Calculated properties

## oxygen vacancy with 2 incorporated hydrogen atoms near the interface of amorphous HfO2 on amorphous InGa3Zn2O8, in the amorphous HfO2, 0.1 Å away from interface 2
TASK results
remark: one site in one model; one charge is only metastable; the passivant doesn't stay bonded at the defect; includes a wider rearrangement of the stack; the same calculation in HSE06 missed its lab check
ε(+4/+3) − E_VBM, a-InGa3Zn2O8: 3.89 eV

## an O vacancy with 2 N in place of 2 O beside it near the interface of amorphous Al2O3 on amorphous InGa3Zn2O8, 0.3 Å into the amorphous InGa3Zn2O8 from interface 1
DFT (r2SCAN) results
remark: one site in one model; includes a wider rearrangement of the stack; the same calculation in HSE06 missed its lab check
ε(+3/0) − E_VBM, a-InGa3Zn2O8: 1.15 eV